Simulation summary

## orthorhombic HfO₂ (space group Pca2₁, orthorhombic), La_{Hf}–F_{O}, minimum-energy configuration at every charge state
r²SCAN results
remark: not checked against measurements
relaxation volume in charge state -2 with the Fermi level at the valence band maximum: 16.7 Å3
V_rel (q = -2, EF = CBM): 13.1 Å3
linear strain dependence of the formation energy under in-plane biaxial tension on (001), defect charge -2, Fermi level pinned at the valence band edge: -204 meV/%
dE_f/dε (uniaxial stress ∥ [100], tensile ε > 0, q = -2, EF = E_VBM): -48 meV/%

## ZB GaAs, Cu_{Ga}–As_{Ga}, minimum-energy configuration at every charge state
HSE results
Ω_rel at q = 0: -1.8 Å3
slope of the defect formation energy versus biaxial strain in the (001) plane (tensile positive) for charge state 0: 9 meV/%
minimum ∂E_form/∂ε over orientations, uniaxial tension along [110] with lateral relaxation, charge state 0: 4 meV/%
maximum ∂E_form/∂ε over orientations, uniaxial tension along [110] with lateral relaxation, charge state 0: 5 meV/%

## monoclinic ZrO₂, Ti_{Zr}–N_{O}, minimum-energy configuration at every charge state
r²SCAN results
remark: not checked against measurements
relaxation volume in charge state +3 with the Fermi level at the valence band maximum: -1.4 Å3
V_rel (q = +3, EF = CBM): -1.0 Å3
linear strain dependence of the formation energy under in-plane biaxial tension on (001), defect charge +3, Fermi level pinned at the valence band edge: 67 meV/%
dE_f/dε (uniaxial stress ∥ [100], tensile ε > 0, q = +3, EF = E_VBM): 47 meV/%

## wurtzite GaN, Liᵢ–P_{N}, minimum-energy configuration at every charge state
HSE results
remark: not checked against measurements
relaxation volume in charge state +1 with the Fermi level at the valence band maximum: 19.0 Å3
V_rel (q = +1, EF = CBM): 25.1 Å3
linear strain dependence of the formation energy under in-plane biaxial tension on (001), defect charge +1, Fermi level pinned at the valence band edge: -374 meV/%
strain derivative of the defect formation energy for uniaxial stress along [100] (tensile strain positive), charge state +1, EF at the VBM, minimum over defect orientations: -129 meV/%
maximum strain derivative of the defect formation energy over orientations, uniaxial tension along [100], charge state +1, Fermi level at the VBM: -124 meV/%

## zinc-blende InP, Ni_{In} center, minimum-energy configuration at every charge state
DD-r2SCAN results
relaxation volume in charge state -1 with the Fermi level at the valence band maximum: -16.7 Å3
V_rel (q = -1, EF = CBM): -30.7 Å3
linear strain dependence of the formation energy under in-plane biaxial tension on (001), defect charge -1, Fermi level pinned at the valence band edge: 67 meV/%
strain derivative of the defect formation energy for uniaxial stress along [110] (tensile strain positive), charge state -1, EF at the VBM, minimum over defect orientations: 21 meV/%
maximum strain derivative of the defect formation energy over orientations, uniaxial tension along [110], charge state -1, Fermi level at the VBM: 46 meV/%

## wurtzite AlN (space group P6₃mc, hexagonal), Nᵢ–Zr_{Al}, minimum-energy configuration at every charge state
DD-r2SCAN results
remark: not checked against measurements
relaxation volume in charge state -2 with the Fermi level at the valence band maximum: 17.8 Å3
V_rel (q = -2, EF = CBM): 3.8 Å3
linear strain dependence of the formation energy under in-plane biaxial tension on (001), defect charge -2, Fermi level pinned at the valence band edge: -705 meV/%
strain derivative of the defect formation energy for uniaxial stress along [100] (tensile strain positive), charge state -2, EF at the VBM, minimum over defect orientations: -279 meV/%
maximum strain derivative of the defect formation energy over orientations, uniaxial tension along [100], charge state -2, Fermi level at the VBM: -196 meV/%

## cubic Y₂O₃ (space group Ia-3, cubic), Co_{Y} center, minimum-energy configuration at every charge state
HSE results
remark: not checked against measurements
Ω_rel at q = 0: -12.3 Å3

## 4H-SiC, substitutional vanadium impurity at the Si site, minimum-energy configuration at every charge state
r²SCAN results
remark: not checked against measurements
relaxation volume in charge state -1 with the Fermi level at the valence band maximum: 6.0 Å3
V_rel (q = -1, EF = CBM): 5.7 Å3
linear strain dependence of the formation energy under in-plane biaxial tension on (001), defect charge -1, Fermi level pinned at the valence band edge: -149 meV/%
dE_f/dε (uniaxial stress ∥ [100], tensile ε > 0, q = -1, EF = E_VBM): -60 meV/%

## beta-Ga2O3 (space group C2/m), S on O's site next to interstitial Ga, in its lowest form at each charge
HSE results
remark: not checked against measurements
relaxation volume in charge state +1 with the Fermi level at the valence band maximum: 33.1 Å3
V_rel (q = +1, EF = CBM): 40.5 Å3
linear strain dependence of the formation energy under in-plane biaxial tension on (001), defect charge +1, Fermi level pinned at the valence band edge: -415 meV/%
dE_f/dε (uniaxial stress ∥ [100], tensile ε > 0, q = +1, EF = E_VBM): -80 meV/%

## corundum (Al₂O₃), Hᵢ–Ca_{Al}, minimum-energy configuration at every charge state
r²SCAN results
remark: not checked against measurements
relaxation volume in charge state +1 with the Fermi level at the valence band maximum: 14.4 Å3
V_rel (q = +1, EF = CBM): 22.4 Å3